Simulation summary

PBEsol gives MgP2O6 (P-31m) a long-wavelength refractive index (mean over directions) of 1.790 and a birefringence (extraordinary less ordinary index) of -0.148. Experiment gives MgP2O6 (amorphous) a refractive index of 1.4974 (at 546.06 nm, melt-quenched glass).
PET-OMAD-S (machine-learned potential) gives Bi2CdSi (I-42d, #122) (remark: without LO-TO splitting) a highest zone-center phonon frequency of 285 cm⁻¹.
WC predicts that C40 NbSi2 has a density of states within about 0.2 eV of the Fermi level of 0.376 states/eV per atom.
PBEsol predicts that Sc2Ni2Te (P-6m2) has a density of 5.922 g/cm³, a mean distance to the nearest neighbour of 2.610 Å, a lattice constant a of 3.930 Å, a lattice constant c of 7.019 Å and a mean distance from the Sc site to its 9 nearest neighbours of 2.837 Å.
PBEsol predicts that CuLiMgSe4Sn (I-4, #82) has a volume of 24 Å³ per atom.
DD-r²SCANH+SOC predicts that β-BrHfN (R-3m, #166) has a calculated smallest direct gap of 4.030 eV.
AM05 predicts that Ag2GaLaPt (I4mm, #107) (remark: doubtful: it includes the strain energy of another functional's geometry) has a formation energy of -0.5 eV per atom.
r²SCAN gives BaSr2AlO (P4/mmm) a density of states within about 0.2 eV of the Fermi level of 0.822 states/eV per atom, a Drude plasma energy (mean over directions) of 2.776 eV, a Drude plasma energy (in the basal plane) of 2.928 eV, a Drude plasma energy (along c) of 2.447 eV, a resistivity times mean free path, ρλ (mean over directions) of 22.62 10⁻¹⁶ Ω m² and a resistivity times mean free path, ρλ (in the basal plane) of 20.16 10⁻¹⁶ Ω m².
PBEsol predicts that PtTe5 (P2/m, #10) has a density of states within about 0.2 eV of the Fermi level of 0.319 states/eV per atom, a shear modulus (Hill average) of 24.32 GPa, a Young's modulus (Hill average) of 61.74 GPa, a Poisson's ratio (Hill average) of 0.270, a longitudinal speed of sound in a polycrystal of 3.072 km/s and a transverse speed of sound in a polycrystal of 1.725 km/s.
PET-OMat-S+D3(BJ) (machine-learned potential) gives C2F6O3 (P-1, #2) a lowest optical phonon at the zone centre (negative if imaginary) of 27.88 cm⁻¹.
PET-MAD-S 1.6 (machine-learned potential) gives ordered In0.5Ga0.25Al0.25Se (C2, #5) a formation energy of -0.6 eV per atom.
r²SCAN gives BaO (P6_3mc, #186) a formation energy of -2.7 eV per atom. In the lab, BaO (Fm-3m) shows a formation enthalpy of -553.5 kJ/mol.
HSE06 gives Al2B3N5 (R3m, #160) (at 20 GPa) a calculated band gap of 3.9 eV.
r²SCAN predicts that Al2N4ScY (C2/m, #12) has a shortest distance from Al to its first shell of neighbours of 2.052 Å and a longest distance from Al to its first shell of neighbours of 2.349 Å.
LDA gives C3Si2Ti (I-4m2, #119) (+1.5% uniaxial strain along [001], other dimensions held) an energy relative to the unstrained cell of 2.313 meV/atom and a uniaxial stress, positive in tension of 5.040 GPa.
r²SCAN gives Al5As3In2Sb4 (R3m, #160) a hole mass (harmonic mean over directions) of 0.183 m_e.